Simulation summary

| Crystal | Space group | Case | Method | E$_{form}$ [eV atom⁻¹] | measured |
|---|---|---|---|---|---|
| monoclinic Sr$_{3}$CoNbN$_{4}$ | P2$_{1}$/c, no. 14 | - | r2SCAN | -0.95 | - |
| orthorhombic copper metasilicate | Pnma, no. 62 | - | r2SCAN+U | -2.11 | - |
| hexagonal FeCoAs | P$\bar{6}$2m, no. 189 | - | r2SCAN | -0.03 | - |
| orthorhombic iron(II) sulfide | Cmc2$_{1}$, no. 36 | - | r2SCAN+rVV10 | -0.51 | FeS (phase not stated): formation enthalpy = -95.1 kJ/mol (298 K) |
| Ti4Fe8Sn3Sb | Pm-3m | - | r2SCAN | -0.13 | - |
| orthorhombic Co$_{2}$PtCu$_{2}$ | Pmma, no. 51 | - | r2SCAN | -0.07 | - |
| cubic LiMnCoGe | F$\bar{4}$3m, no. 216 | - | r2SCAN | -0.19 | - |
| monoclinic Co$_{2}$RuSb$_{4}$ | C2/m, no. 12 | - | r2SCAN+rVV10 | -0.04 | - |
| monoclinic CuAl$_{3}$O$_{5}$ | P2$_{1}$/m, no. 11 | - | r2SCAN | -2.81 | - |
| K2HgSn | P63/mmc | - | r2SCAN+rVV10 | -0.29 | - |
| monoclinic Ta$_{3}$W$_{4}$ | C2/m, no. 12 | no spin | r2SCAN | -0.08 | - |
| tetragonal Zr$_{4}$C$_{3}$ | P4$_{1}$22, no. 91 | - | r2SCAN | -0.93 | - |